Compound	System	Theory	Remark	Result
amorphous SiO$_{2}$ with 4.1 OH groups/nm²	C atom (in a molecule with no bond to the surface; bonded to 2 H and 2 C; one of 2 alike) of intact adsorbed BuOH, adsorbed at an areal density of 0.69/nm²	HSE06 ΔSCF on r²SCAN+rVV10 geometries	not checked against measurements; one small patch, and a learned potential made the glass; the surface is metastable, as it has a lower form	core-level C 1s binding-energy shift (relative to C bonded to 2 H and 2 C in gaseous BuOH, a mean over 2 such atoms) -0.74 eV
O(2×1)/Mo(110) with threefold-hollow adsorption at θ_O = 0.5	C atom (bonded to H and 2 C; one of 3 alike) of intact adsorbed pyridine, adsorbed at an areal density of 0.89/nm²	r²SCAN ΔSCF on r²SCAN+rVV10 geometries	not checked against measurements	core-level C 1s binding-energy shift (relative to C bonded to H and 2 C in gaseous pyridine, a mean over 3 such atoms, after adding the adsorbate-free surface's work function) -1.02 eV; initial-state part of the C 1s shift (relative to C bonded to H and 2 C in gaseous pyridine, a mean over 3 such atoms, after adding the adsorbate-free surface's work function) 1.63 eV; final-state (screening) part of the C 1s shift (relative to C bonded to H and 2 C in gaseous pyridine, a mean over 3 such atoms, after adding the adsorbate-free surface's work function) -2.65 eV
clean Ge(100)-p(2×2) with buckled dimers	C atom (in CH3; bonded to 3 H, and to Ge of the surface) of the adsorbed product of the step AlMe2(OiPr) → AlMe(OiPr)* + Me*, adsorbed at an areal density of 0.78/nm²	PBEsol ΔSCF on r²SCAN+rVV10 geometries	not checked against measurements; the product may have lower forms	C 1s binding energy shift relative to C bonded to 3 H and Al in gas-phase AlMe2(OiPr) -1.04 eV
bare RuAl(110) surface	C atom (bonded to 3 H and Pt; one of 2 alike) of intact adsorbed Pt(MeCp)Me3, adsorbed at an areal density of 1.00/nm²	r²SCAN ΔSCF on r²SCAN+rVV10 geometries	not checked against measurements; partly dissociated, with a bond stretched by over 18%; at best metastable, as a reacted form is lower	C 1s binding energy plus the adsorbate-free surface's work function, minus the 1s binding energy of C bonded to 3 H and Pt in gas-phase Pt(MeCp)Me3 -1.30 eV; initial-state part of the C 1s shift (relative to C bonded to 3 H and Pt in gaseous Pt(MeCp)Me3, after adding the adsorbate-free surface's work function) 0.76 eV; final-state (screening) part of the C 1s shift (relative to C bonded to 3 H and Pt in gaseous Pt(MeCp)Me3, after adding the adsorbate-free surface's work function) -2.06 eV
bare m-ZrO$_{2}$($\bar{1}$11) surface	C atom (bonded to 3 H and C; one of 4 alike) of intact adsorbed Zr(NEtMe)4, adsorbed at an areal density of 0.75/nm²	r²SCAN ΔSCF on r²SCAN+rVV10 geometries	not checked against measurements	ΔBE(C 1s) relative to the C bonded to 3 H and C in gaseous tetrakis(ethylmethylamino)zirconium -0.36 eV; initial-state part of the C 1s shift (relative to C bonded to 3 H and C in gaseous Zr(NEtMe)4) 0.63 eV; final-state (screening) part of the C 1s shift (relative to C bonded to 3 H and C in gaseous Zr(NEtMe)4) -0.99 eV
fluorinated m-HfO$_{2}$($\bar{1}$11) slab with 18.3 F atoms per nm² of surface	C atom (bonded to H, 2 C and Mg; C-C 1.42 Å, C-Mg 2.31 Å; one of 5 alike) of intact adsorbed MgCp2, adsorbed at an areal density of 0.76/nm²	r²SCAN ΔSCF on r²SCAN+rVV10 geometries	not checked against measurements; the surface is metastable, as it has a lower form; partly dissociated, with a bond stretched by over 18%; a bond of the surface opens	C 1s BE shift from Cp2Mg vapor (reference atom: C bonded to H, 2 C and Mg) 0.65 eV; initial-state contribution to the C 1s core-level shift relative to C bonded to H, 2 C and Mg in gaseous MgCp2 1.40 eV; final-state part of the C 1s XPS binding-energy shift relative to C bonded to H, 2 C and Mg in isolated MgCp2 -0.75 eV
hydroxylated anatase TiO2(001), with 4.7 terminal OH per nm²	C atom (in C6H16N2Ti; bonded to 2 H, N and C; one of 2 alike) of the adsorbed product of the step O-H* + O-Ti(NEtMe)3* → (O)2Ti(NEtMe)2* + HNEtMe (earlier: Ti(NEtMe)4 binds at O-H and loses NEtMe as HNEtMe), coverage 0.78 per nm²	PBEsol ΔSCF on r²SCAN+rVV10 geometries	not checked against measurements; the real surface's full reconstruction is left out; the product may have lower forms	core-level C 1s binding-energy shift (relative to C bonded to 2 H, N and C in gaseous Ti(NEtMe)4) 0.21 eV
bare Ir(111)	C atom (in C5H7CuO2; bonded to O and 2 C; one of 2 alike) of the adsorbed product of the step Cu(acac)2 → Cu(acac)* + acac*, coverage 0.98 per nm²	PBEsol ΔSCF on r²SCAN+rVV10 geometries	not checked against measurements; the product may have lower forms; a charge-transfer final state, so the main line may lie higher	C 1s BE shift from C with 4 bonded H neighbors in CH$_{4}$ vapor (WF of the adsorbate-free surface added) 0.81 eV
bare GaN(10$\bar{1}$0) surface	C atom (bonded to H and 2 O, and to N of the surface) of intact adsorbed HCOOH, adsorbed at an areal density of 1.01/nm²	PBEsol ΔSCF on r²SCAN+rVV10 geometries	not checked against measurements; at best metastable, as a reacted form is lower	C 1s XPS chemical shift with respect to C bound to H and 2 O in gas-phase HCOOH -3.00 eV
fully oxygen-covered TiN(111), with the O adatoms extending the N sublattice and a third of them carrying H	C atom (in a molecule with no bond to the surface; bonded to 3 H and O) of intact adsorbed MeOH, adsorbed at an areal density of 1.08/nm²	PBEsol ΔSCF on r²SCAN+rVV10 geometries	not checked against measurements; an idealized termination; the hole is probably overscreened in this small cell; a charge-transfer final state, so the main line may lie higher	core-level C 1s binding-energy shift (relative to C bonded to 3 H and O in gaseous MeOH, after adding the adsorbate-free surface's work function) -1.64 eV
bare non-crystalline InGaZnO$_{4}$	C atom (bonded to 3 H and Si; C-Si 1.85 Å) of intact adsorbed SiMe3(NHSiMe3), adsorbed at an areal density of 0.86/nm²	PBEsol ΔSCF on r²SCAN+rVV10 geometries	not checked against measurements; one small patch, and a learned potential made the glass; a bond of the surface opens	core-level C 1s binding-energy shift (relative to C bonded to 3 H and Si in gaseous SiMe3(NHSiMe3)) -0.39 eV
adsorbate-free Cu(111)	C atom (in CH3; bonded to 3 H, and to Cu of the surface) of the adsorbed product of the step AlMe* → Al* + Me* (earlier: AlMe3 monomer dissociates at its bond to Me, then the fragment gives Me to the face), adsorbed at an areal density of 1.14/nm²	PBEsol ΔSCF on r²SCAN+rVV10 geometries	not checked against measurements; the product may have lower forms	vacuum-referenced C 1s BE shift (adsorbate-free substrate's work function added) from the vapor-phase AlMe3 value for C with bonds to 3 H and Al -1.94 eV
bare diamond(100), with symmetric dimers (2×1)	C atom (in CH3; bonded to 3 H, and to C of the surface) of reacted AlMe2Cl (split into CH2AlCl (on C), CH3 (on C) and H (on C)), coverage 0.99 per nm²	r²SCAN ΔSCF on r²SCAN+rVV10 geometries	not checked against measurements; other products may be lower	C 1s core-level shift with respect to C bound to 3 H and Al in gaseous dimethylaluminum chloride 0.48 eV; ΔE$_{IS}$(C 1s) vs. C bonded to 3 H and Al in gaseous AlMe2Cl 1.93 eV; final-state (screening) contribution to the C 1s core-level shift relative to C bonded to 3 H and Al in gaseous AlMe2Cl -1.45 eV
SnO$_{2}$(110) (rutile, clean surface)	C atom (in C5HF6O2; bonded to 3 F and C; one of 2 alike) of reacted hexafluoroacetylacetone (enol) (split into C5HF6O2 (on Sn) and H (on O)), adsorbed at an areal density of 0.78/nm²	PBEsol ΔSCF on r²SCAN+rVV10 geometries	not checked against measurements; other products may be lower	core-level C 1s binding-energy shift relative to C bonded to 3 F and C in gaseous Hhfac, a mean over 2 such atoms -1.08 eV
nitrided SiO$_{2}$ on the 4H-SiC{0001} faces	C atom (bonded to 1 O at 1.47 Å and 3 Si at 1.93 to 1.98 Å; 2.5 Å from the defect's centre; 0.6 Å into the 4H-SiC from the interface at the C face (000-1) of 4H-SiC) at interstitial H (charge +1; 2.3 Å into the 4H-SiC from the interface at the C face (000-1) of 4H-SiC) in a stack	r²SCAN ΔSCF on HSE06 geometries	atoms' shifts narrowly missed their lab check; one small model of the interface; not converged with the cell's size	ΔE$_{B}$(C 1s) relative to the same atom in the defect-free system 0.62 eV
(0001)-oriented hexagonal La$_{2}$O$_{3}$ with a hydroxylated surface carrying 10.0 OH sites per nm²	C atom (in C4H10AlO; bonded to H, O and 2 C) of the adsorbed product of the step O-H* + AlMe2(OiPr) → O-AlMe(OiPr)* + CH4, adsorbed at an areal density of 0.83/nm²	PBEsol ΔSCF on r²SCAN+rVV10 geometries	not checked against measurements; one of several forms of this termination; the surface is metastable, as it has a lower form; the product may have lower forms; a little less sure, as it converged slowly	C 1s binding energy shift relative to C bonded to H, O and 2 C in gas-phase AlMe2(OiPr) -1.58 eV